Calculated properties

* Ti2Al2Hf2C5 (R-3m), neutral Hf vacancy, 33-atom cell, from the pure elements: vdW-DF (remark: doubtful: it includes the strain energy of another functional's geometry) energy of formation 6.03 eV
* AlGa₇AsSb₇ (R3m, #160), neutral Al(Sb) (site 7 of 7), supercell size: 48 atoms, reference: pure elements: r2SCAN+D3(BJ) (remark: doubtful: it includes the strain energy of another functional's geometry) energy of formation 1.82 eV
* Ga₃In₄Sb₇ (Cm, #8), neutral Sb(Ga) (site 1 of 3), supercell size: 42 atoms, reference: pure elements: MACE-MPA-0 (machine-learned potential) energy of formation 0.88 eV
* In₈Te₃Se₄S (P3m1, #156), neutral V(Te) (site 3 of 3), supercell size: 48 atoms, reference: pure elements: rVV10 energy of formation 1.46 eV
* Zn₂SrK₂S₄ (C2/m, #12), neutral Sr(K), supercell size: 27 atoms, reference: pure elements: r2SCAN+rVV10 energy of formation 0.38 eV
* Cu₂CaSr₂ (P4/mbm, #127), neutral Sr(Ca), supercell size: 30 atoms, reference: pure elements: hybrid DFT (HSE06) (remark: doubtful: it includes the strain energy of another functional's geometry) energy of formation 0.18 eV
* CuNa₂CsO₂ (I4/mmm, #139), neutral V(Cu), supercell size: 30 atoms, reference: pure elements: DFT (r2SCAN) energy of formation 1.49 eV
* Ga₃P₂As (P6₃mc, #186), neutral V(As), supercell size: 36 atoms, reference: pure elements: DFT (r2SCAN) (remark: doubtful) energy of formation 3.54 eV